SnCdK2S3Se in Cm by PBEsol -> lowest optical phonon at the zone centre (negative if imaginary) 52.97 cm⁻¹, mean electronic relative permittivity 4.844, long-wavelength refractive index (mean over directions) 2.201
CdRuSrH6 in Cm by r²SCAN -> lowest optical phonon at the zone centre (negative if imaginary) 95.56 cm⁻¹, mean electronic relative permittivity 4.882, long-wavelength refractive index (mean over directions) 2.209
Mg3Y2La in P4/mmm by HSE06 -> lowest optical phonon at the zone centre (negative if imaginary) 65.70 cm⁻¹
Sc6O in P-31m, under 2 GPa by HSE06 -> lowest optical phonon at the zone centre (negative if imaginary) 150.5 cm⁻¹